Calculated properties

Compound, System, Theory, Remark, Result
"hydroxylated monoclinic HfO2(-111), with 2.3 terminal OH and 2.3 bridging OH per nm²", "surface Hf atom (bonded to 6 O, and to N of the adsorbate; 1.5 Å below the adsorbate-free surface's top heavy atom) beside the adsorbed product of the step O-H* + Ta(NMe2)5 → O-Ta(NMe2)4* + HNMe2, coverage 0.76 per nm²", r²SCAN ΔSCF on r²SCAN+rVV10 geometries, "its lab check passed, but had no case like this; the product may have lower forms; less sure for a transition metal in a compound", ΔEB(Hf 4f7/2) relative to the substrate line 0.01 eV; initial-state contribution to the Hf 4f7/2 core-level shift relative to the substrate peak 0.07 eV; final-state contribution to the Hf 4f7/2 core-level shift relative to the substrate peak -0.06 eV
(101) facet of SiO2 in the α-cristobalite phase capped with 4.9 NH2 per nm², "Hf atom (bonded to 4 Cl, and to N and O of the surface) of intact adsorbed HfCl4, coverage 0.61 per nm²", HSE06 ΔSCF on r²SCAN+rVV10 geometries, "not checked against measurements; one of several forms of this termination; the surface is metastable, as it has a lower form; less sure for a transition metal in a compound", Hf 4f7/2 core-level shift with respect to Hf bound to 4 Cl atoms in gaseous HfCl4 -2.41 eV